formula	system	theory	remark	interplanar spacing of cation planes 1 and 2, indexed from the surface the polarization points toward [Å]	interplanar spacing of cation planes 2 and 3, indexed from the surface the polarization points toward [Å]	interplanar spacing of cation planes 3 and 4, indexed from the surface the polarization points toward [Å]	interplanar spacing of cation planes 4 and 5, indexed from the surface the polarization points toward [Å]	interplanar spacing of cation planes 5 and 6, indexed from the surface the polarization points toward [Å]	interplanar spacing of cation planes 6 and 7, indexed from the surface the polarization points toward [Å]
unsupported (101) nanosheet comprising 12 cationic layers of orthorhombic Pca21-ZrO2	c-axis polarization, 1×2 surface periodicity, positive face gaining and negative face losing 1 O²⁻ per 74 Å²	r2SCAN+rVV10	not checked against measurements	1.478	1.970	1.798	1.831	1.826	1.833